Computed values

a-SiO₂ with a surface OH coverage of 4.1 per nm², reaction O-H* + RuO4 → O-RuO3(OH)* at a full inhibitor layer of 2,2,6,6-tetramethyl-3,5-heptanedione (enol) (bound by Hthd + OH* → C11H19O2* + H2O; 1.4 per nm²), less one molecule per cell,, 1.45 nm² surface unit cell, gas-phase pressure of 10 Pa
functional: transition-state theory on optB88-vdW//r2SCAN+rVV10
remark: not checked against measurements; one patch of a glass that a learned potential made; the slab has a lower form; with estimated vibrations
log10 of the forward rate constant from the adsorbed state (s⁻¹) at 250 °C: 0.5

the aqueous cleavage of the Si-O bond of SiF3-OB(OH)2 (a cluster model of borosilicate glass) by water (helped by H3PO4), 3 further explicit waters, etchant at 1 mol/L, associative path
functional: ωB97M-V/SMD//B3LYP-D4
remark: this method missed its lab check
gas-phase electronic energy component of the Gibbs free energy of activation at 25 °C: -36.8 kJ/mol
contribution of implicit solvation to the free energy of activation at 25 °C: 5.7 kJ/mol
ZPE correction to the activation free energy at 25 °C: 13.2 kJ/mol
thermal enthalpy component of the free energy barrier at 25 °C: -4.7 kJ/mol
entropic component of the activation free energy (−TΔS, 25 °C): 65.7 kJ/mol